Simulation summary

With optB88-vdW//r2SCAN+rVV10, we obtain for the reaction Ru(chd)(CO)3 → Ru(chd)(CO)2* + CO (Ru(chd)(CO)3 = tricarbonyl(1,3-cyclohexadiene)ruthenium) on Si(100)-(2×1), with one H on each dimer atom (1.18 nm² cell) (remark: r2SCAN+rVV10 missed its lab check on barriers) an activation energy from the adsorbed state of 1.41 eV and a transition-state energy referenced to the reactants at infinite separation of 0.76 eV. Calculations on the reaction OH* + triazole → C2H2N3* + H2O (triazole = 1,2,4-triazole) on methylated amorphous SiO2 with 2.8 × 10¹⁴ Si-CH3/cm² and 1.4 × 10¹⁴ OH/cm² (SiOCH model) (slab cell with a surface area of 1.45 nm²) with HSE06-D3(BJ)//r2SCAN+rVV10 (remark: r2SCAN+rVV10 missed its lab check on barriers; one patch of a glass that a learned potential made; the slab may have a lower form) yield an activation energy from the adsorbed state of 1.52 eV and a transition-state energy referenced to the reactants at infinite separation of 0.48 eV. With RPBE//r2SCAN+rVV10, we obtain for the etch step HCl(g) → Cl (on 1 Si) + H (on 1 N) (HCl splitting its H-Cl bond, starting over Si and N) on pristine (10-10) facet of β-phase Si3N4 (1.32 nm² slab model) (remark: not checked against measurements; a barrierless path may exist) an activation barrier relative to the adsorbed reactants of 0.11 eV and a ΔE‡ measured from the separated reactants of -0.17 eV. Calculations on the etch step (*Ge)(*GeH)(*Si)Si(OH) + HF(g) + H2O(g) → (*GeH)(*Si)SiF(OH) + *GeH + H2O(g) (HF breaking the Si-Ge back bond, with H2O as the proton's relay) on Si0.5Ge0.5(100) with coadsorbed OH (on every dimer Si) and H (on every dimer Ge) in an alternating-side pattern along the row (scission of the 2.39 Å bond at the Si center initially coordinated by one O (1.66 Å), one Si (2.36 Å) and two Ge (2.39, 2.47 Å), 1.22 nm² cell) with HSE06-D3(BJ)//r2SCAN+rVV10 (remark: r2SCAN+rVV10 missed its lab check on barriers; one random arrangement of the alloy) yield an activation barrier relative to the adsorbed reactants of 2.18 eV, a ΔE‡ measured from the separated reactants of 0.97 eV and a backward activation energy E_a,b (adsorbed products as reference) of 1.96 eV.